Calculated properties

According to rev-vdW-DF2, surface decomposition of N(CH3)2* to CH3NCH2* + H* on the Si termination of tetragonal-phase WSi2(112) has a C-H bond length in the transition state (breaking bond) of 1.75 Å, a TS imaginary mode frequency with a frozen slab (absolute value) of 705 cm-1, a net atomic Bader charges summed over the adsorbate in the transition state of -0.76 e and a ZPVE correction to the forward barrier height of -0.16 eV.
According to DFT (r2SCAN), an interstitial O2 molecule in amorphous In-Ga-Zn oxide (In:Ga:Zn = 10:1:1) (at a site beside a void where it rests at charge 0 as a triplet O2 molecule, with O bonded to In at 2.64 Å, and O bonded to no metal, Fermi level at the conduction band minimum, against O2 gas) (remark: a learned potential made the glass; not checked against measurements, and a related check on crystals missed; without dispersion; one site in one model; includes a lasting rearrangement of the glass) has a charged-state formation energy (q = -2) of 0.29 eV.
At the DFT (r2SCAN) level, substitutional aluminum on an tantalum site in a-Ru50Ta50 (average over sites) (remark: a learned potential made the glass) shows a Bader charge of Al of 1.38 e, a Bader volume of Al of 8.8 Å^3, a local magnetic moment of Al of 0.0 μB and a nearest-neighbor distance of Al of 2.63 Å.
At the DFT-PBEsol level, (Al, Ta) co-doped anatase TiO2 (1 Al_Ti + 1 Ta_Ti in 16 f.u.) (lowest-energy config. found, stress = 0, s.g. Pmm2, ideal-anatase axes a ≤ b) (remark: the same calculation in PBEsol on the r2SCAN+rVV10 structure missed its lab check) shows an optical relative permittivity parallel to a of 6.48, an electronic dielectric constant ε_∞ along b of 6.48 and an optical permittivity ε_∞ along c of 5.95.
According to DD-r²SCAN, a silicon vacancy neighboring a silicon vacancy in 4H-silicon carbide (P6_3mc, No. 186) (at the h site of Si and the k site of Si, spin moment 6 μB in charge state -2 and 5 μB in charge state -3, metastable in charge states -2 and -3) (remark: the same atoms are lower as another defect; the pair isn't bound at some charges; such values missed their lab check) has a vertical optical emission energy, conduction band to defect, charge -2 before capture of 0.32 eV, a vertical photoionisation energy for electron release from charge state -3 of 1.01 eV, a vertical photoluminescence energy for hole capture at charge -3 of 2.49 eV and a vertical absorption energy for exciting a valence band electron to the defect at charge -2 of 3.18 eV.
According to r²SCAN+rVV10//rev-vdW-DF2, CNH2(ads) → CNH(ads) + H(ads) on Ni-terminated δ-Ni2Si(100) (axes b < a < c) (remark: not checked against measurements) has a reaction energy with each species adsorbed separately of -0.17 eV.
At the r²SCAN+rVV10 level, the etch step (*O)3SiF + H2(g) → (*O)2SiHF + *OH (H2 breaking the Si-O back bond) on amorphous SiO2 with 4.1 OH per nm² (at the Si that starts bonded to F at 1.58, O at 1.60, O at 1.61 and O at 1.63 Å, whose 1.63 Å bond breaks, 1.45 nm² cell) (remark: this method missed its lab check on barriers; one patch of a glass that a learned potential made; one site of one small amorphous model; the reference surface relaxed to a lower form; the surface is metastable, as it has a lower form) shows an activation barrier relative to the adsorbed reactants of 2.38 eV, a relative TS energy (separated reactants = 0) of 2.31 eV and a reverse activation energy of 2.15 eV.
According to transition-state theory on RPBE-D3(0) on r²SCAN+rVV10 geometries, a free-standing 1H-MoS2 monolayer with one top-face S monovacancy and a single He atom on the sheet (remark: not checked against measurements; rough, by a factor of ten or more; no tunnelling) has a log10(rate/s⁻¹) for single-pore barrier crossing from the gas (p = 1 bar, T = 25 °C) of -84.1 and a log10(rate/s⁻¹) for single-pore barrier crossing from the gas (p = 1 bar, T = 400 °C) of -33.5.